YCu4 (space group I4/mmm) by DFT-PBEsol → DOS near EF (about ±0.2 eV) 0.433 states/eV per atom
BaAl2Sn2 (space group P4/nmm) by DFT-r2SCAN → mean atomic volume 27.6 A^3/atom
MnTe2S6 (space group C2/m), Te_{i} (q = 0) defect, 27-atom host supercell, chemical potentials taken from the elemental phases by DFT (LDA) (remark: doubtful: it includes the strain energy of another functional's geometry) → defect formation energy 1.25 eV
SiO2 (space group Ama2), H_{O} defect (site 1 of 3), 1 in every 32 substituted by MACE-MPA-0 (machine-learned potential) → substitution energy 5.43 eV
LiPVO4F (space group P-1), Mo_{V} defect (site 1 of 2), Mo doping level: 16.7% by HSE12s → computed maximum gap around the Fermi energy 2.910 eV, computed occupied-unoccupied gap 2.910 eV, total spin moment per cell 13 Bohr magnetons
CaNiAgGe (space group P4/nmm), (100)-oriented surface, 7.9-Å-thick slab by DFT-r2SCAN → mean NN distance 2.560 Å, film thickness measured between the outermost atomic centers 5.937 Å, minimum atomic pair distance r_min 2.291 Å
Co4Pd3Pt2Ni4 (space group Cm) by DFT-PBEsol → DOS near EF (about ±0.4 eV) 1.213 states/eV per atom, spin polarisation near the Fermi level -61.57 %, maximum local spin moment 1.880 Bohr magnetons, alloy formation enthalpy from the I4/m parent compounds Co4Pt5Ni4 and Co4Pd5Ni4 6.322 meV atom⁻¹
ordered Ta0.5Nb0.5Co2 (space group P-6m2), Co_{Nb} (q = 0) defect, supercell of 36 atoms by DFT-r2SCAN → average outward displacement of the defect's nearest neighbors -0.047 Å, max. displacement of host atoms 0.155 Å
Fe7Ni (space group R-3m), V_{Fe} (q = 0) defect (site 3 of 4), Fe-rich limit, 32-atom supercell by r2SCAN+rVV10 (remark: doubtful: it includes the strain energy of another functional's geometry) → defect formation energy 2.22 eV
Y6ScInN8 (space group P2/m) by DFT (LDA) (remark: doubtful: it includes the strain energy of another functional's geometry) → formation energy -2.06 eV atom⁻¹
Hf2Fe2Cu (space group C2/c) by DFT-r2SCAN → mean atomic volume 15.0 A^3/atom
ordered Mg0.5Hg0.5I (space group R-3m) by DFT (LDA) → conduction-band effective mass 0.43 m_e